Simulation summary

We ran r2SCAN+rVV10//rev-vdW-DF2 on Ru(cymene)(tmm) adsorbed on Ru(0001) precovered with 1.9 tmm per nm² (1.59 nm² cell, cymene: p-cymene, tmm: trimethylenemethane) (remark: the same calculation in rev-vdW-DF2 missed its lab check on clean surfaces; it binds differently on the clean surface) and found that its change in adsorption energy relative to the clean surface (positive = weaker binding) is 1.10 eV.